DFT (LDA) gives Ga3P2As (P63mc) a ΔH_f of -0.36 eV per atom.

HISS gives Rb2HgSiSe4 (I-42m) a V/N of 29.6 Å3/atom.

PET-OMat-S+D3(BJ) (machine-learned potential) predicts that B₇NSb₆ (R3, no. 146) has a compression modulus of 118 GPa.

rVV10 predicts that N3Cl (Cmc21) (at 2 GPa) has a V/N of 14.8 Å3/atom.